{"formula": "all-amorphous HfO₂-on-In₃GaZn₂O₈ stack", "case": "O atom (bonded to 1 H at 0.97 Å and 2 Hf at 2.18 to 2.25 Å; bonded to the added H; 1.1 Å into the amorphous HfO2 from the interface) at an O vacancy with added 2 H (charge +4; 0.3 Å into the amorphous In3GaZn2O8 from the interface) in a stack", "xc": "HSE06 ΔSCF", "remark": "atoms' shifts narrowly missed their lab check; one small model of the interface; includes a wider rearrangement of the stack; the passivant doesn't stay bonded at the defect", "O 1s BE shift (reference: mean peak position inside the amorphous HfO₂, defect absent) [eV]": 1.99}